First-principles data

Zn/Mo co-substituted Pca2₁ ZrO2 (Zn on 6.25% of cation sites, Mo on 6.25% of cation sites), stress-free boundary conditions, one quasirandom Zr28Zn2Mo2O64 simulation cell, whole-cell polarization switching that swaps polar and spacer layers by LDA (remark: the same calculation in r2SCAN+rVV10 missed its lab check; real films switch at far lower fields) → intrinsic coercive field from the path's steepest slope (forward) 7.1 MV/cm, intrinsic coercive field from the path's steepest slope (backward) 9.7 MV/cm
Ba-doped polar orthorhombic Hf0.5Zr0.5O2 (Pca2₁) with Ba on 6.25% of cation sites and charge-compensating vacancies on 3.12% of O sites, (111)-oriented film at 0% epitaxial strain, biaxial, one Hf15Zr15Ba2O62 special quasirandom structure, uniform switching through the Pbcm phase, oxygen ions passing through the cation planes by r²SCAN (remark: the same calculation in r2SCAN+rVV10 missed its lab check; real films switch at far lower fields) → intrinsic coercive field from the path's steepest slope (forward) 18.3 MV/cm, intrinsic coercive field from the path's steepest slope (backward) 16.4 MV/cm
polar orthorhombic ZrO2 with Ce substituting for 12.5% of the cations, Zr28Ce4O64 SQS (one configuration), (001) film strained biaxially by -2%, collective polarization reversal with role reversal of polar and spacer layers by LDA (remark: the same calculation in r2SCAN+rVV10 missed its lab check; real films switch at far lower fields) → intrinsic coercive field from the path's steepest slope (forward) 8.3 MV/cm, intrinsic coercive field from the path's steepest slope (backward) 8.6 MV/cm
polar orthorhombic (Pca21) Hf0.5Zr0.5O2 with Er on 6.25% of the cation sites and compensating vacancies on 1.56% of the O sites, (001) film at 0% biaxial strain, one quasi-random Hf15Zr15Er2O63 cell, uniform polarization reversal with oxygen crossing the cation planes, through Pbcm by r²SCAN (remark: the same calculation in r2SCAN+rVV10 missed its lab check; real films switch at far lower fields) → intrinsic coercive field from the path's steepest slope (forward) 18.0 MV/cm, intrinsic coercive field from the path's steepest slope (backward) 17.4 MV/cm
polar orthorhombic (Pca21) Hf0.75Zr0.25O2 with Mg on 6.25% of the cation sites and compensating vacancies on 3.12% of the O sites, stress-free, one quasi-random Hf23Zr7Mg2O62 cell, uniform polarization reversal with oxygen crossing the cation planes, through Pbcm by PBEsol (remark: the same calculation in r2SCAN+rVV10 missed its lab check; real films switch at far lower fields) → intrinsic coercive field from the path's steepest slope (forward) 21.4 MV/cm, intrinsic coercive field from the path's steepest slope (backward) 16.4 MV/cm
Lu-doped polar orthorhombic HfO2 (Pca2₁) with Lu on 6.25% of cation sites and charge-compensating vacancies on 1.56% of O sites, biaxially strained (0%) (001) film, single Hf30Lu2O63 SQS, coherent polarization reversal through the tetragonal structure by r²SCAN+rVV10 (remark: this method missed its lab check; real films switch at far lower fields) → intrinsic coercive field from the path's steepest slope (forward) 15.1 MV/cm, intrinsic coercive field from the path's steepest slope (backward) 14.2 MV/cm
Hf-doped wurtzite Al0.75Sc0.25N with Hf on 6.25% of cation sites and charge-compensating vacancies on 2.08% of cation sites, Al32Sc12Hf3N48 SQS (one configuration), (0001) film strained biaxially by -1%, homogeneous +P to -P or reverse switching through the layered hexagonal structure by r²SCAN (remark: the same calculation in r2SCAN+rVV10 missed its lab check; real films switch at far lower fields) → intrinsic coercive field from the path's steepest slope (forward) 24.4 MV/cm, intrinsic coercive field from the path's steepest slope (backward) 24.1 MV/cm